First-principles data

* ScHfIn (I4mm): r2SCAN meta-GGA number of 5p electrons per indium atom in filled states 2.4, barycentre of the filled part of the In 5p band referenced to the Fermi energy -2.79 eV